First-principles data

Ga₃Sn(BO₃)₄ [R32] by r²SCAN shifted to the HSE06 gap → refractive index at 589 nm (across c) 1.64, refractive index at 589 nm (along c) 1.74
SrY2TiN4 [Cmcm] by DFT (r2SCAN) → shear modulus 71.9 GPa, Young's modulus 183 GPa, Poisson ratio 0.27, density 5.00 g/cm³, hydrostatic bulk modulus 132 GPa, universal anisotropy index 0.66